crystal  case  method  remark  energy barrier for polarization reversal [meV per formula unit]  ΔE between final and initial polarization states, E<sub>final</sub> − E<sub>initial</sub>, with dopants kept on their original sites [meV per formula unit]  ferroelectric polarization P<sub>s</sub> along c, half of the total reversal 2P_s [μC cm⁻²]
wz-AlN:Be,Ti with 12.5% Be and 12.5% Ti as percentages of all cation sites  stress-free, one quasi-random Al36Be6Ti6N48 cell, uniform polarization reversal through the layered hexagonal structure  LDA  not checked against measurements  109.9  -0.5  129.6
polar orthorhombic (Pca21) HfO2 with Ce on 12.5% of the cation sites  (111) film at 0% biaxial strain, one quasi-random Hf28Ce4O64 cell, uniform polarization reversal with oxygen crossing the cation planes, through Pbcm  LDA  not checked against measurements  166.0  -0.3  71.6
wurtzite Al<sub>0.67</sub>Sc<sub>0.33</sub>N with C and O substituting for 2.08% and 2.08% of the anions, respectively  stress-free, one quasi-random Al32Sc16CN46O cell, uniform polarization reversal through the layered hexagonal structure  LDA  not checked against measurements  46.1  8.9  104.7
vacancy-compensated Nd-doped Pca2₁ ZrO<sub>2</sub>, Nd on 6.25% of cation sites and vacancies on 1.56% of O sites  (001) film at 0% biaxial strain, one quasi-random Zr30Nd2O63 cell, uniform polarization reversal with the polar and spacer layers swapping roles  r2SCAN+rVV10  not checked against measurements  35.3  23.1  46.4